First-principles data

cubic Mg4SnSiO8 (space group F-43m) by DFT (PBEsol) -> static relative permittivity 10
tetragonal Ag2AlGaTe4 (space group I-4) by DFT (PBE) (remark: doubtful) -> static relative permittivity 13
rhombohedral NaLiTa2O6 (space group R3) by DFT (PBEsol) -> static relative permittivity 49
triclinic Ga2TeS2 (space group P1) by DFT (PBE) (remark: doubtful) -> static relative permittivity 12
wolframite-type ScTaO4 (space group P2/c) by DFT (PBEsol) -> static relative permittivity 23
cubic Ti4Pt4Si3Ge (space group P-43m) by DFT (PBEsol) (remark: doubtful) -> static relative permittivity 23
cubic Cs2PdF6 (space group Fm-3m) by DFT (PBEsol) -> static relative permittivity 6
trigonal MgZnSe2 (space group P3m1) by DFT (PBE) -> static relative permittivity 9
orthorhombic Ti2N2O (space group Cmc21) by DFT (PBEsol) -> static relative permittivity 12
tetragonal Be2SeS (space group P-4m2) by DFT (PBE) -> static relative permittivity 8
rhombohedral Li2NbBiO6 (space group R-3) by DFT (PBEsol) -> static relative permittivity 39
cubic BaSrLiReO6 (space group F-43m) by DFT (PBE) -> static relative permittivity 39
monoclinic Ga3AlP2As2 (space group Pm) by DFT (PBEsol) (remark: doubtful) -> static relative permittivity 13
tetragonal YGe2TaO8 (space group I-4) by DFT (PBEsol) -> static relative permittivity 21
CuAu-ordered AlGaAs2 (space group P-4m2) by DFT (PBE) (remark: doubtful) -> static relative permittivity 14
ScInAlN3 (space group P3m1) by DFT (PBEsol) -> static relative permittivity 34